formula & space group & system & theory & remark & result \\
\hline
monoclinic ZrO2 & P2_1/c, No. 14 & substitutional C impurity at the O site next to a substitutional Cl impurity at the O site, charge 0, spin 1/2, on the O site with 4 Zr at a mean 2.21 Å and the O site with 3 Zr at a mean 2.09 Å, about C1 symmetry, nucleus: O with 4 Zr at 2.14 to 2.36 Å, 2.76 Å from the atom with the most spin & r2SCAN on HSE06 geometries & this charge is never the stable one & ¹⁷O nuclear quadrupole coupling e²Qq/h -0.93 MHz; spin-up minus spin-down electron count in the atom's Voronoi cell 0.016 electrons \\
Ti2AlC & P6_3/mmc, No. 194 & vacancy-mediated Ni diffusion, on the Al sublattice, in a pair with one Al vacancy & DFT-r2SCAN & not checked against measurements; a lower path may be missing; activation energies built on it missed their lab check & Em in the (001) plane 0.94 eV; highest transition-state energy among the impurity hops, referenced to the ground-state impurity–vacancy complex 0.32 eV \\
TiSi & Pnma, No. 62 & V_Ti–Ar complex, 7 Si and 4 Ti around the argon atom & DFT-r2SCAN & - & q_Bader(Ar) -0.25 e; Bader atomic volume of argon 15.6 Å3 \\
additional Cl atom in a-Ta4N & - & one cell, deepest site, nearby atoms: Ta (2.43, 2.46, 2.68, 2.76, 2.78 Å) & DFT-r2SCAN & a most stable site has a host atom moved to another place, and a lower one may have been missed; a learned potential made the glass & lowest of the three local vibrational mode (LVM) frequencies of Cl in the frozen host 139 cm⁻¹; second-highest of the three vibrational frequencies of Cl in the frozen host 195 cm⁻¹; frequency of the highest of three localized Cl vibrations with the host held fixed 361 cm⁻¹ \\
an extra Rh atom in borophosphosilicate glass with three B and two P to 14 Si & - & charge +1, Fermi level at mid-gap, mean over cells' lowest sites & DD-PBE0 on r2SCAN geometries & not checked against measurements; the glass is a bond-switching model & dissolution energy with respect to a free Rh atom -2.74 eV \\
a-GaZnO (Ga:Zn = 1:1) & - & Ga atom (bonded to 4 O; 3.63 Å from the defect) at an O vacancy holding one H (charge -1; as H on metal; the missing O was bonded to 2 Ga and 1 Zn; nearest metals Zn at 1.7 Å, Ga at 1.7 Å, Ga at 2.1 Å, Zn at 3.4 Å and Ga at 3.5 Å) & DFT-r2SCAN & not checked against measurements; a learned potential made the glass; metals trap two of the electrons; without the cell's charged background, about 0.2 eV higher per unit of positive charge; with the core hole its sign may differ & initial-state Ga 1s binding energy relative to the average for gallium in the defect-free film 0.22 eV; initial-state chemical shift of the Ga 1s XPS binding energy from the same atom's defect-free value 0.01 eV \\
Pd/InAs(110) (single adatom, bare surface) & - & - & HSE06+D3(BJ)//r2SCAN+rVV10 & the same calculation in r2SCAN+rVV10 missed its lab check on metal adatoms; the adatom is metastable, as it's lower once it enters or rearranges the surface; it lies within the top layers, so is no ordinary adatom & ΔE_ads from the free atom (negative = exothermic) -3.202 eV \\
gas-phase conversion of Hf(N(CH3)2)4 to Hf(N(CH3)2)3(SiCl3) by SiHCl3 with elimination of HN(CH3)2 & - & - & ωB97X-D3(BJ) & - & r(Hf–Si) for the bond formed in the first product 2.72 Å; Mayer bond order of the new Hf-Si bond in the first product 0.83; Hirshfeld stockholder charge on the first product's hafnium atom 0.59 e; H–N internuclear separation for the new bond in the second-listed product 1.01 Å; Mayer bond order between the newly bonded H and N atoms in the second product 0.98 \\
intermediate of the gas-phase reaction Ru(C2H5)Cp(CO)2 + SiH3OH → Ru(OSiH3)Cp(CO)2 + C2H6 & - & singlet, in which the incoming O or N is bound to a CO's carbon; second reactant: a molecular model of a lone silanol, in its smallest model; surface modeled: silica & ωB97M-V//ωB97X-D3(BJ) & not checked against measurements & ΔH(298 K) relative to separated reactants 53.7 kJ/mol \\
corundum (Al2O3) & - & substitutional La impurity at the Al site next to a substitutional Y impurity at the Al site, charge -1, spin 1/2, about C1 symmetry, nucleus: O with 3 Al at 1.80 to 2.00 Å and 1 La at 2.43 Å, 3.09 Å from the atom with the most spin & r2SCAN on HSE06 geometries & - & ¹⁷O nuclear quadrupole coupling e²Qq/h 3.64 MHz; spin-up minus spin-down electron count in the atom's Voronoi cell 0.061 electrons \\
adsorbate-free Cu(100) & - & C atom (bonded to H, 2 C and Ru; one of 4 alike) of intact adsorbed Ru(EtCp)2, 0.99 nm⁻² coverage & r2SCAN ΔSCF on r2SCAN+rVV10 geometries & not checked against measurements; partly dissociated, with a bond stretched by over 18% & initial-state part of the C 1s shift (relative to C bonded to H, 2 C and Ru in gaseous Ru(EtCp)2, a mean over 4 such atoms, after adding the adsorbate-free surface's work function) 1.76 eV \\
diamond(111), with one H on each top C atom & - & band of the umbrella of CH3 bonded to N (mixed with the antisymmetric deformation of CH3 bonded to N; 6 modes per cell) at the reacting site after the step C-H* + Hf(NMe2)4 → C-Hf(NMe2)3* + HNMe2, 0.9 nm² cell & r2SCAN+rVV10 & not checked against measurements; the product may have lower forms & IR band intensity per simulation cell (electric field along the surface normal) 0.4 km/mol \\
4H-SiC & - & substitutional Mg impurity at the Si site next to a Si monovacancy, kk configuration on Si sites, total magnetic moment 1 μ_B for q = -1 and 2 μ_B for q = -2, metastable configuration for q = -2 & HISS & the same atoms are lower as another defect; may be a broken-symmetry spin state; the spin is unsure; the pair isn't bound at some charges; from an extrapolated curve; such barriers missed their lab check, and real ones can be far lower & classical hole trapping barrier from configuration-coordinate potential energy curves, defect charge -2 before capture 1.04 eV \\
V2AlC & P6_3/mmc, No. 194 & migration of the Mn interstitial & RPBE on r2SCAN geometries & - & μ(Mn) in the lowest-energy state 1.65 μ_B \\
N(CH3)2-precovered (3.9 nm⁻²), Si-terminated NbSi2(10-12) with adsorbed SiHCl3 & - & 1.53 nm² surface supercell & r2SCAN+rVV10//rev-vdW-DF2 & the same calculation in rev-vdW-DF2 missed its lab check on clean surfaces; an adsorbed state may be short-lived & change in E_ads with respect to the pristine surface (positive = less strongly bound) -0.02 eV \\
gas-phase protolysis ScCp2Cl + CH3CH2OH → Sc(CH3CH2O)Cp2 + HCl & - & - & collision-limit rate theory on PW6B95-D3(BJ)//ωB97X-D3(BJ) & the same calculation in ωB97M-V missed its lab check on rates; no saddle was found, and the real rate may be far lower & log10 k∞ at 100 °C (upper limit, k∞ in cm³ molecule⁻¹ s⁻¹) -18.5; log10 k∞ at 200 °C (upper limit, k∞ in cm³ molecule⁻¹ s⁻¹) -17.0; log10 k∞ at 300 °C (upper limit, k∞ in cm³ molecule⁻¹ s⁻¹) -15.9; log10 k∞ at 400 °C (upper limit, k∞ in cm³ molecule⁻¹ s⁻¹) -15.2 \\
two-layer SnSSe on HfSe2 heterostructure in the AbC BaC stacking, with Se-Sn-S sequence from the bottom in the top layer & - & stacking written from the bottom layer up, anion sites capitalized, lattice mismatch fully accommodated by strain & rev-vdW-DF2 & not checked against measurements & VBM relative to the vacuum level above -6.098 eV; conduction band minimum relative to the top vacuum level -5.713 eV \\
(110)-oriented aluminum with 8.9 × 10¹⁴ fluorine atoms/cm² added to its bare surface & - & recoil ejection of AlF from the surface, whole AlF group kicked away from the surface along its normal, ligands shared with neighbours included, 7 Al-Al and 1 F-Al surface bonds, Al 4.31 Å below the topmost atom, 0.90 nm² slab cell at 0 K, single trajectory, 6.032 eV recoil & r2SCAN molecular dynamics & - & atomic-sphere magnetic moment of the AlF group at t = 10.34 fs 0.00 μ_B; atomic-sphere magnetic moment of the AlF group at t = 25.31 fs 0.00 μ_B; atomic-sphere magnetic moment of the AlF group at t = 43.96 fs 0.00 μ_B; atomic-sphere magnetic moment of the AlF group at t = 69.39 fs 0.00 μ_B; atomic-sphere magnetic moment of the AlF group at t = 102.06 fs 0.00 μ_B; atomic-sphere magnetic moment of the AlF group at t = 144.56 fs 0.00 μ_B \\
interstitial Mo in amorphous TiSi2O6 & - & q = 0, mean over supercells & r2SCAN+rVV10 on r2SCAN geometries & not checked against measurements; a learned potential made the glass; charge or spin leaves the guest in some cells; an electronic state is unsure & barrier to diffuse 10 Å from its lowest-energy site 2.73 eV \\
amorphous In-Ga-Zn-O (In:Ga:Zn = 1:3:6) & - & Zn atom (with a share of the trapped electrons; neighbours O at 1.93, 2.06 and 2.09 Å; nearest metal Ga at 2.47 Å; 1.67 Å from the defect) at an O vacancy holding one H (charge -1; as H on metal; the missing O was bonded to 1 Ga and 3 Zn; nearest metals Zn at 1.7 Å, Ga at 1.8 Å, Zn at 2.1 Å, Zn at 2.1 Å and Ga at 3.4 Å) & DFT-r2SCAN & such values missed their lab check; a learned potential made the glass; it may ionize in a larger cell; metals trap two of the electrons, and in HSE06 such forms are almost never as stable as charge +1 & electric quadrupole interaction constant C_Q(⁶⁷Zn) 14.6 MHz; η (EFG) 0.12 \\
shorted Hf0.5Zr0.5O2-based FeCAP (Pca21 phase, (111) orientation) with Ir(111) electrodes & - & 6 cation planes thick, ordered alloy, fcc Ir strained to fit the film, abrupt single-domain model, polarization counted from cubic fluorite, with 1/2 O added for each outermost cation at its top interface, polarized toward the top interface & RPBE on r2SCAN+rVV10 geometries & the same calculation in HSE06 missed its lab check & electron SBH at the interface on the tail side of the polarization vector 1.96 eV; conduction-band offset from the electrode Fermi level (P toward the interface) 2.35 eV; depth of the valence-band maximum below the electrode Fermi level (P away from the interface) 2.19 eV; Schottky barrier for holes ΦBp (P toward the contact) 1.80 eV \\
ZrSiO4 & I41/amd & Cu on Zr's site & r2SCAN with HSE06 band edges & less sure for a partly filled d or f shell; the host's gap may be too narrow; this method missed its lab check & (1-/2-) defect level above the top of the valence band 2.10 eV; (1-/2-) defect level below the bottom of the conduction band 4.34 eV \\
reaction Rh(acac)(cod)* + O* → Rh(cod)* + CH3C(O)2CHC(CH3)O* on Rh(211) precovered with 7.9 O per nm² & - & 1.78 nm² cell, acac: acetylacetonate, cod: 1,5-cyclooctadiene & r2SCAN+rVV10//rev-vdW-DF2 & the same calculation in rev-vdW-DF2 missed its lab check on clean surfaces' barriers; the layer rearranges into a higher form than its reference, and a lower one may exist; the clean surface's value is doubtful; the clean surface was searched harder than the layer; only an estimate, as no saddle converged; the slab's lower magnetic state isn't used; it binds differently on the clean surface; the clean surface's cell may differ in width & difference in gas-referenced transition-state energy between the covered and clean surfaces (covered − clean) 2.42 eV \\
the reaction HCl* → Cl* + H* on Ru/Si-terminated CsCl-type RuSi(110) precovered with 6.2 P per nm² & - & 0.97 nm² cell & rev-vdW-DF2 & this method missed its lab check on clean surfaces' barriers & ETS − EIS, with the adsorbed reactant as initial state 0.26 eV; transition-state energy relative to the gas-phase reactant -0.01 eV \\
the gas-phase protolysis SiClI2CH3 + HI → SiClI3 + CH4 & - & - & PW6B95-D3(BJ)//ωB97X-D3(BJ) & - & enthalpy change from reactants to products at 298 K -62.6 kJ/mol \\
a-GaZnO (Ga:Zn = 2:1) & - & O atom (bonded to 3 Ga; 1.98 Å from the defect) at interstitial H (charge -1; as a hydroxyl; nearest metals Zn at 2.3 Å, Ga at 2.4 Å, Zn at 2.9 Å, Ga at 2.9 Å and Ga at 3.1 Å) & DFT-r2SCAN & such values missed their lab check; a learned potential made the glass; metals trap two of the electrons; includes a lasting rearrangement of the glass & C_Q(¹⁷O) 4.54 MHz; η (EFG) 0.48 \\
metathesis reaction IrHF5 + BH3 → IrH2F4 + BH2F in the gas phase & - & - & PW6B95-D3(BJ) on a saddle from the learned potential OrbMol-v2 & not checked against measurements; DFT didn't confirm this saddle; strong spin-orbit coupling is left out & saddle-point electronic energy relative to the reactant asymptote on the doublet potential energy surface 29.4 kJ/mol \\
pristine RuAl(110) & - & ordered monolayer of the phosphonic acid C12H27O3P (R-PO(OH)2 → RPO3H* + ½ H2, R = dodecyl), molecules packed at 3.99 per nm², 1 to a cell & optB88-vdW on rev-vdW-DF2 geometries & this kind of calculation missed its lab check; r2SCAN+rVV10's magnetism here may be an artefact; such changes were mostly too negative; noisy by about 0.05 eV & work function change upon coating -1.77 eV \\
aqueous cleavage of the Si-C bond of SiF3-CH2NH2 (a cluster model of a low-k film, as made or after a plasma) by HF2⁻ & - & 3 added explicit waters, c(etchant) = 1 mol/L, along the associative path & ωB97M-V/SMD//B3LYP-D4 & this method missed its lab check & gas-phase electronic contribution to ΔG‡ at 25 °C 97.7 kJ/mol; continuum solvation contribution to ΔG‡ at 25 °C 40.6 kJ/mol; zero-point component ΔE_ZPE of the Gibbs activation energy at 25 °C -15.0 kJ/mol; thermal enthalpy contribution to ΔG‡ at 25 °C -0.7 kJ/mol; entropic barrier −TΔS‡ at 25 °C -0.1 kJ/mol \\
clean (111) surface of nickel & - & etch step CF4(g) → CF3 (on 1 Ni) + F (on 3 Ni) (CF4 breaking its C-F bond), surface unit cell of 0.83 nm² & RPBE//r2SCAN+rVV10 & not checked against measurements & ΔE_ads before reaction (negative if bound) 0.17 eV; ΔE from the separated reactants to the product 0.61 eV \\
ZnSe (F-43m) with Na on 3.12% of the Zn sites (6.9×10²⁰ cm⁻³) & - & periodic array of neutral dopants, at the undoped r2SCAN lattice, no spin-orbit coupling & DFT-r2SCAN & the same calculation in HSE06 missed its lab check & computed dopant-induced band-gap change ΔEg between host-derived band edges 0.031 eV \\
the reaction CH2CHCH2* → CH2CCH2* + H* on Pt(111) & - & - & r2SCAN+rVV10//rev-vdW-DF2 & not checked against measurements & reaction energy at infinite separation of the adsorbed species 0.05 eV \\